Computed values

compound	symmetry	theory	remark	net magnetization [μ_B/atom]
Zr12Sn2RuO28(AsO4)	I-42m	r²SCAN	-	0.00
AlLi$_{5}$Cs$_{6}$As$_{2}$Te$_{2}$Se$_{2}$	Pccm	r2SCAN+rVV10	-	0.00
Bi2Al4O9	Pbam	HSE06	-	0.00
Ir$_{2}$Rh$_{5}$Ta$_{4}$Hf$_{2}$Sb$_{7}$	C2	r²SCAN	-	0.00
Y$_{5}$Ge$_{3}$	P6$_{3}$/mcm	r2SCAN+rVV10	-	0.00
KSr15MgAl7Nb8O48	R3m	r²SCAN	-	0.00
SiS$_{2}$	P4$_{2}$/nmc	PBEsol	-	0.00
Li2Ni5O6	P-3m1	r2SCANh	the magnetic order is undecided	0.00
VGaO$_{4}$	I$\bar{4}$	r2SCAN+U	-	0.00
ZrHf$_{3}$Ca$_{2}$C$_{4}$O$_{2}$	Pmma	r²SCAN	-	0.00
MoBa$_{2}$O$_{4}$	I4/mmm	r²SCAN	-	0.00
Pd8AsS	P-4	HSE06	-	0.00